NaCaUBr6 in P-31c
functional: r2SCAN+U
average volume of sodium atoms by Bader partitioning: 10.6 Å3
average volume of calcium atoms by Bader partitioning: 13.8 Å3
average volume of uranium atoms by Bader partitioning: 22.8 Å3
average volume of bromine atoms by Bader partitioning: 43.0 Å3

Ho$_2$Si$_2$O$_7$ in P$\bar{1}$
functional: HSE06
remark: 4f levels left out
computed smallest direct gap: 6.62 eV

ScFe$_4$Zn$_8$ in I4/mmm
functional: r2SCAN
Sc 3d contribution to N(E$_F$) in states per eV per Sc atom: 1.07
Fe 3d contribution to N(E$_F$) in states per eV per Fe atom: 0.96
Zn 3d contribution to N(E$_F$) in states per eV per Zn atom: 0.016

Hf$_3$ZnC$_2$ in P6$_3$/mmc
functional: r2SCAN
heat of formation: -0.80 eV per atom